DFT results

BaIn$_2$Te$_4$ (Cccm), temperature: 300 by Boltzmann equation in PET-MAD, on a structure that the potential relaxed and DFT didn't -> mean lattice thermal conductivity κ$_L$ at 300 K (BTE, machine learning potential) 1.21 W/m-K, largest principal value of the lattice thermal conductivity tensor at 300 K (machine learning interatomic potential, phonon BTE) 1.61 W/m-K, κ$_L$ along the lowest-κ direction at 300 K (MLIP, BTE) 1.00 W/m-K, highest-to-lowest directional ratio of lattice thermal conductivity κ$_l$ at 300 K obtained by solving the BTE with a machine learning potential (MLP) 1.61, MLIP-BTE average κ$_{lat}$ at 300 K with no isotope scattering 1.21 W/m-K, average phonon broadening relative to mode frequency at 300 K from the BTE with a machine-learning force field 1.9 %
Cs$_3$BiBr$_6$ (P4$_2$/m) by r²SCAN, of the electrons alone, at long wavelengths -> refr. index 1.807, optical anisotropy Δn 0.003
Nb$_4$Pd (Fmmm) by r²SCAN+rVV10 -> magnetic moment 0.00 μB per atom
KNaZrTe$_3$ (P2$_1$/m) by r²SCAN+rVV10 -> calculated bandgap 0.86 eV